the product complex of Hf(N(CH3)2)4 + CH3OH → Hf(N(CH3)2)3(CH3O) + HN(CH3)2 (gas-phase protolysis) (multiplicity = 1) was studied in ωB97X-D3(BJ), where its length of the Hf–N bond that is cleaved in the reaction equals 2.49 Å, its Hf–N Mayer BO (bond cleaved in the reaction) equals 0.28, its length of the H–O bond that is cleaved in the reaction equals 2.79 Å, its H–O Mayer BO (bond cleaved in the reaction) equals 0.00, its Hf-O internuclear distance for the bond formed in going from reactants to products equals 1.99 Å and its MBO(Hf–O) for the bond formed during the reaction equals 0.96.